According to r2SCAN+U, CuTaO3F [P-1] has a copper 3d occupation number per atom of 9.1, an occupied Cu 3d band center relative to the valence band maximum of -2.99 eV, a tantalum 5d occupation number per atom of 2.3, an occupied Ta 5d band center relative to the valence band maximum of -3.65 eV, an oxygen 2p occupation number per atom of 4.9 and an occupied O 2p band center relative to the valence band maximum of -2.46 eV.

According to r2SCAN+U, Mg2Cr3O8 [P6_3mc] has a B/G ratio of 2.16, a speed of longitudinal sound waves of 7.84 km s⁻¹, a speed of sound (transverse waves) of 4.19 km s⁻¹, an average elastic wave velocity vm of 4.68 km s⁻¹, a ΘD of 639 K and a minimum phonon thermal conductivity of 1.9 W m-1 K-1.

According to DFT (r2SCAN), RhIr3Ge4 [Pm] has a V/N of 15.5 Å^3/atom.

At the DFT (r2SCAN) level, Ce2TaNbN6 [P2_1/c] shows a cerium 5d occupation number per atom of 1.5, an occupied Ce 5d band center relative to the valence band maximum of -3.19 eV, a cerium 4f occupation number per atom of 1.0, an occupied Ce 4f band center relative to the valence band maximum of -1.49 eV, a tantalum 5d occupation number per atom of 2.5 and an occupied Ta 5d band center relative to the valence band maximum of -3.75 eV.